First-principles data

[PET-OMAD-S (machine-learned potential)] trigonal Zn3STe2 (space group #164): bulk modulus = 71 GPa